Simulation summary

Formula & Symmetry & System & Theory & Remark & Result \\
\hline
Ni(iPr-amd)2 adsorbed on Ni/Si-terminated NiSi(111) precovered with 1.3 N(CH3)2 per nm² & - & 1.54 nm² cell, iPr-amd: N,N'-diisopropylacetamidinate & optB88-vdW//rev-vdW-DF2 & the same calculation in rev-vdW-DF2 missed its lab check on clean surfaces; the layer rearranges into a higher form than its reference, and a lower one may exist & adsorbate binding energy (negative = attractive) -3.24 eV; E$_{ads}$ − E$_{ads}$(clean surface), positive if weaker 0.56 eV \\
La,Si-codoped polar orthorhombic (Pca2_1) HfO$_2$ with La on 12.5% and Si on 6.25% of the cation sites and compensating vacancies on 3.12% of the O sites & - & unstressed, disorder represented by a single Hf$_{26}$La$_4$Si$_2$O$_{62}$ quasirandom cell & DFT (PBEsol) & not checked against measurements & calculated band gap E$_g$ (counting any defect levels) 4.1 eV \\
aqueous Si–Ge oxidation reaction between H$_2$O$_2$ and the Si(GeH$_3$)(OH)$_2$–GeH$_3$ molecular cluster model of SiGe & - & 6 additional explicit water molecules, 1 M etchant, stepwise oxidation & ωB97M-V/SMD//B3LYP-D4 & this method missed its lab check; ωB97M-V's barriers for Ge and SiGe are far above those from measured etch rates & Gibbs energy of activation at 25 °C taken as the largest increase from the reactants or any preceding minimum 81.6 kJ/mol; log10 of the Eyring rate constant per bond (s⁻¹) at 25 °C and 1 M etchant -1.5; log k$_2$ (Eyring, per bond, k$_2$ in M⁻¹ s⁻¹, 25 °C, infinite dilution) -1.5 \\
thermal ALD of ZrAl3 on Al-terminated D023-ZrAl3(110) from Zr(CH3O)(MeCp)2(CH3), then AlI3, then H2 & - & doses: 10 Pa for 2 s then 100 Pa for 10 s then 100 Pa for 10 s, with 5 s purges & a mean-field microkinetic model on optB88-vdW//rev-vdW-DF2 (worse than guessing on published processes) & this model missed its lab check; the model has no sink for the precursor's carbon, so any that stays limits growth; saturation is unsure, as dense layers rebuild the surface; etching, with solid C favoured; that may be false, as this functional puts deposition too far uphill; the amount may depend on the film's assumed reach & net areal density of Al atoms added per cycle at 400 °C -11 atoms/nm²; net areal density of Zr atoms added per cycle at 400 °C -3.8 atoms/nm² \\
an O vacancy near the interface of amorphous HfO2 on amorphous SiO2 & - & 0.6 Å into the amorphous HfO2 from interface 2, total charge 0, reaction: the O vacancy + H2 → 2 H on its cations & HISS + transition-state theory with a kT/h prefactor & one path at one site in one model; not checked against measurements & lg(k$_f$/s⁻¹), ZPE-corrected, at 125 °C 6.0; lg(k$_f$/s⁻¹), ZPE-corrected, at 400 °C 9.0; log10 of the ZPE-corrected reverse rate constant in s⁻¹ at 125 °C -17.7; log10 of the ZPE-corrected reverse rate constant in s⁻¹ at 400 °C -5.0 \\
V_O–H complex near the a-SiO$_2$/β-Ga$_2$O$_3$($\bar{2}$01) interface & - & depth 1.0 Å in β-Ga$_2$O$_3$ (from interface 1) & HISS & one site in one model; a metastable level in HSE06; the passivant doesn't stay bonded at the defect; the defect moves or rebonds away from this site; a nearby site is lower; a lower state of another sort isn't counted; includes a wider rearrangement of the stack; its depth differs with its charge; the same calculation in HSE06 missed its lab check & (+3/+2) charge transition level above the VBM of β-Ga$_2$O$_3$ 3.34 eV \\
gas-phase dissociative electron attachment e⁻ + Y(OEt)3 → Y(OEt)2⁻ + OEt & - & - & r2SCAN-D4//ωB97X-D3(BJ) & not checked against measurements; a structure keeps a stray imaginary mode & thermochemical threshold at 0 K 3.82 eV \\
hexagonal HfB$_2$ & P6/mmm & vacancy-assisted Ti migration, substitutional on the Hf site, paired with V_Hf & optB86b-vdW on r2SCAN geometries & the same calculation in r2SCAN missed its lab check; may not be converged with the cell's size & activation energy of diffusion at a fixed vacancy concentration 6.19 eV \\
the reaction Mo(CH2CHCH2)Cp(CO)2* → Mo(CH2CHCH2)Cp(CO)* + CO* on Mo(111) & - & - & optB88-vdW//rev-vdW-DF2 & the same calculation in rev-vdW-DF2 missed its lab check & E$_a$ from the adsorbed reactant 0.54 eV; TS energy vs. gas-phase reactant -4.08 eV \\
ligand dissociation step CpAl(N(CH$_3$)$_2$) → Al(N(CH$_3$)$_2$) + Cp on CoAl(110) (Al/Co-terminated, all species adsorbed) & - & - & harmonic transition-state theory on r2SCAN+rVV10//rev-vdW-DF2 & the same calculation in rev-vdW-DF2 missed its lab check on barriers; an adsorbate's ring lies on the surface, and has nearly left its metal; the slab's lower magnetic state isn't used & log10 k$_{fwd}$ (s⁻¹) at 200 °C 7.7; log10 k$_{fwd}$ (s⁻¹) at 300 °C 8.8; log10 k$_{fwd}$ (s⁻¹) at 400 °C 9.5 \\
reaction Ir(EtCp)(cod)* → Ir(cod)* + (EtCp)* on Ir(111) precovered with 3.7 CO per nm² & - & 1.61 nm² cell, cod: 1,5-cyclooctadiene & RPBE//rev-vdW-DF2 & the barrier may be too high, as the path starts above the reactants' lowest state; any barrier to entering the layer is left out; DFT didn't follow the whole path & TS energy vs. gas-phase reactant 2.44 eV \\
hexagonal MoP & P$\bar{6}$m2 & vacancy-assisted Zn migration, substitutional on the P site, paired with V_P & optB86b-vdW on r2SCAN geometries & not checked against measurements & E$_b$(solute–vacancy), with E$_b$ > 0 for attraction -0.01 eV \\
H$_3$PO$_4$-aided aqueous reaction of water with the SiCN model cluster Si(OH)$_3$-NHSi(CH$_3$)$_3$ that breaks the Si–N bond & - & microsolvated by 3 extra waters, 1 mol/L etchant, associative route & r2SCAN-D4/SMD//B3LYP-D4 & this method missed its lab check; in ωB97M-V/SMD it lies below a neighboring minimum, so is no barrier from that side & Gibbs free energy of the second transition state (H transfer) relative to the separated reactants at 25 °C 5.2 kJ/mol \\
amorphous InZnO_x (In/Zn = 1/1) & - & Zn atom (with a share of the trapped electrons; neighbours O at 1.94 and 1.99 Å; H at 1.88 Å; nearest metal Zn at 2.76 Å; 1.88 Å from the defect) at an O vacancy holding one H (charge -1; as H on metal; the missing O was bonded to 1 In and 2 Zn; nearest metals Zn at 1.8 Å, In at 2.4 Å, Zn at 2.4 Å, In at 3.4 Å and Zn at 3.7 Å) & HSE06 ΔSCF on r2SCAN geometries & not checked against measurements; a learned potential made the glass; it may ionize in a larger cell; metals trap two of the electrons, and in HSE06 such forms are almost never as stable as charge +1; without the cell's charged background, about 0.2 eV higher per unit of positive charge & ΔE$_B$(Zn 2p) with respect to the pristine-film Zn average -0.39 eV \\
the aqueous cleavage of the Si-C bond of Si(OSiH3)2(OH)-CH3 (a cluster model of a low-k organosilicate) by F⁻ with NH4⁺ & - & 3 further explicit waters, etchant at 1 mol/L, its parts already together, direct path with no adduct & r2SCAN-D4/SMD//B3LYP-D4 & this method missed its lab check & Gibbs energy of activation at 25 °C taken as the largest increase from the reactants or any preceding minimum 164.4 kJ/mol; common logarithm of the transition-state theory (TST) rate per bond per second with 1 molar pre-associated etchant at 25 °C -16.0 \\
the reaction Rh(PF3)* → Rh* + PF3* on Al/Rh-terminated RhAl(110) precovered with 11.9 Al per nm² & - & 1.01 nm² cell & r2SCAN+rVV10//rev-vdW-DF2 & this method puts whole depositions too far uphill & ΔE$_{rxn}$ (species adsorbed separately) 0.50 eV \\
reaction Pt(CH3)3(Cp)* → Pt(cyclo[CCHCHCHCH])(CH3)3* + H* on Si-terminated PtSi(011) (axes b < a < c) precovered with 5.7 I per nm² & - & 1.58 nm² of surface per periodic cell & optB88-vdW//rev-vdW-DF2 & the same calculation in rev-vdW-DF2 missed its lab check on clean surfaces' barriers; the layer rearranges into a higher form than its reference, and a lower one may exist & TS energy vs. gas-phase reactant 1.31 eV \\
H$_2$O* + F* → HF* + OH* step on the (001) facet of the η2 phase of CuAl with Al/Cu termination, Miller indices referred to axes b < c < a & - & - & harmonic transition-state theory on RPBE//rev-vdW-DF2 & - & log10 of the reverse rate constant in s⁻¹ at 300 °C, per site at unit coverages 12.3 \\
a 5-atom Sb cluster on Ru(0001), with a full layer of H in fcc hollows & - & lowest heaped or upright form & r2SCAN+rVV10 & - & min. d(Sb–Sb), intracluster 2.87 angstrom; shortest interatomic distance to Ru in the surface 2.60 angstrom; net atomic charge summed over the cluster, Bader method 1.01 e; m$_s$ of the cluster (Hirshfeld, net) 0.0 Bohr magnetons; adhesion energy from a single-point free-cluster reference at the supported geometry (positive if bound) 5.90 eV \\
unsupported (100) nanosheet of 8 cation layers taken from cubic rock-salt AlN (Fm-3m) & - & 2×2 lateral supercell (A = 32 Å²), top and bottom surfaces each carrying 2 H$_2$O & r2SCAN+rVV10 & this method missed its lab check; it may have no barrier to the lower form; only metastable & γ$_{surf}$ (mean of both faces, relative to the crystal and free H2O at 0 K) -0.5 J/m²; binding energy per adsorbed H$_2$O relative to the pristine film (negative for favorable binding) -2.392 eV \\
monoclinic HfO$_2$ & - & Si-for-Hf substitution next to a Sr-for-Hf substitution, charge -1, spin 1/2, about C1 symmetry, nucleus: Sr with 7 O at 2.27 to 2.61 Å, part of the defect, 4.41 Å from the atom with the most spin & r2SCAN on HSE06 geometries & this charge is never the stable one; the sign means little, as η is near 1 & ⁸⁷Sr QCC (eQV_zz/h) -98.9 MHz \\
beta-Ga2O3 & C2/m & Zn on Ga's site next to a vacancy of O, charge 0, spin 1/2, on the O site with 3 Ga at a mean 1.91 Å and the Ga site with 6 O at a mean 2.00 Å, about C1 symmetry, nucleus: Ga with 5 O at 1.91 to 1.98 Å, 3.51 Å from the atom with the most spin & DD-PBE0 on HSE06 geometries & this charge is never the stable one; the isotropic part lacks core polarization & A$_{iso}$(⁶⁹Ga) 77.6 MHz; axial hyperfine coupling constant b of ⁶⁹Ga (with A∥ = a + 2b) 6.94 MHz \\
hydroxylated α-cristobalite SiO$_2$(101) (single silanols, 4.9 OH/nm²) & - & band of the antisymmetric Si-O stretch of O bonded to two Si (one mode per cell) at the reacting site after the step O-H* + SiMe3(NC4H8) → O-SiMe2(NC4H8)* + CH4, cell covering 1.6 square nanometres & DFT (PBEsol) & the product may have lower forms & average length of the stretching bonds 1.630 angstrom \\
a-SiC:H (42 at.% H, Si$_{40}$C$_{44}$H$_{60}$) & - & reaction Si-H + HBr → Si-Br + H2 of one molecule with one Si-H bond, single representative site, d(Si–H) = 1.48 Å, attacked Si coordination: 1 H + 3 C, leaving H coordination: 1 Si & r2SCAN+rVV10 & this method missed its lab check on reaction energies; the glass is a bond-switching model & reaction free energy (25 °C, 1 bar of each gas, by-product in the gas phase) -0.31 eV; reaction free energy (400 °C, 1 bar of each gas, by-product in the gas phase) -0.20 eV; reaction free energy (900 °C, 1 bar of each gas, by-product in the gas phase) -0.09 eV \\
OH-terminated m-ZrO$_2$($\bar{1}$11) (4.5 bridging OH nm⁻²) & - & Cl atom (bonded to Si, and to Zr of the surface; one of 2 alike) of intact adsorbed SiCl4, adsorbed at a surface density of 0.75 × 10¹⁴ per cm² & PBEsol ΔSCF on r2SCAN+rVV10 geometries & its lab check passed, but had no case like this; partly dissociated, with a bond stretched by over 18%; a bond of the surface opens & Cl 2p3/2 binding energy (referenced to the vacuum level of the adsorbate-free surface, calibrated to one measured line) 203.31 eV \\
C & Fd-3m & N on C's site next to Sn on C's site, charge 0, spin 1/2, about Cs symmetry & PBEsol on HSE06 geometries & - & total spin population on the C atoms 0.80 electrons; total spin population on the N atoms 0.19 electrons; total spin population on the Sn atoms 0.01 electrons \\
Ta(CH$_3$)(NH) on N-terminated ε-TaN(10$\bar{1}$1) & - & - & optB88-vdW//rev-vdW-DF2 & the same calculation in rev-vdW-DF2 missed its lab check & E$_f$ (vs. Ta(s), CH$_4$(g), NH$_3$(g), H$_2$(g)) -1.27 eV \\
zinc-blende ZnS & F$\bar{4}$3m & diffusion of interstitial N, path: the lowest for long-range travel, charge -1 & DFT (r2SCAN) & a rival form or path lies close; not checked against measurements & ΔP$_{min}$, lowest principal value of the transition-state elastic dipole tensor less the orientational average of the ground-state one (P > 0 for expansion) -4.0 eV; middle eigenvalue of ΔP = P$_{saddle}$ − ⟨P$_{ground}$ state⟩, with ⟨ ⟩ the average over orientations (positive for lattice expansion) 1.2 eV; maximum eigenvalue of the elastic dipole difference P$_{saddle}$ − ⟨P$_{gs}$⟩, with ⟨ ⟩ the average over orientations (positive = expansive) 4.3 eV \\
nitrogen vacancy near the a-Al$_2$O$_3$/a-Si$_3$N$_4$ interface & - & site in the amorphous Si$_3$N$_4$ film, 5.2 Å off interface 2, CN = 3 (Si) & hybrid DFT (HSE06) & one site in one model & total spin magnetization in charge state -1 0.00 Bohr magnetons; minimum Si–Si distance across the vacancy (q = -1) 2.33 angstrom \\
orthorhombic TiSi$_2$ & Fddd & vanadium interstitial & optB86b-vdW on r2SCAN geometries & not checked against measurements & solution energy of V relative to bulk V 2.51 eV \\
amorphous InGaO_x (In/Ga = 2/1) & - & O atom (neighbours Ga at 1.98 Å (which has 4 O), Ga at 2.16 Å (6 O), In at 2.19 Å (6 O), In at 2.24 Å (5 O); 2.29 Å from the defect) at an O vacancy holding one H (charge +1; as H on metal; the missing O was bonded to 1 In and 2 Ga; nearest metals Ga at 1.8 Å, Ga at 2.0 Å, In at 2.6 Å, In at 3.3 Å and In at 3.3 Å) & DFT (r2SCAN) & such values missed their lab check; a learned potential made the glass & oxygen-17 quadrupolar coupling C_Q 1.48 MHz; quadrupole asymmetry parameter η 0.65 \\
free-standing (111) slab of polar orthorhombic (Pca21) Hf$_{0.5}$Zr$_{0.5}$O$_2$ with 5 cation layers & - & c-axis polar, Hf and Zr planes alternating, in-plane biaxial strain of -1.5%, 1 × (OH⁻ on +P, H⁺ on −P) per 44 Å² cell & r2SCAN+rVV10 & not checked against measurements; the bare film is only metastable; sensitive to the arrangement of H & change in ionization potential relative to the bare film (from the bulk VBM, averaged over both surfaces) -0.64 eV \\